Calculated properties

At the r²SCAN level, the Si(110)/VSi2 interface, with Te segregation shows a specific interface energy γi of 1.70 J m-2.